First-principles data

Within DFT (r2SCAN), La5Co2Sb (I4/mcm) is found to have a nearest neighbours (La–Co) of 2.91 Å and a nearest neighbours (La–Sb) of 3.47 Å.
Within DFT (r2SCAN), Ta15Ru (Pm-3m) is found to have a colour CIELAB (L*) of 75, a colour CIELAB (a*) of 0.00, a colour CIELAB (b*) of 0.00 and a colour CIELAB (C*) of 0.00.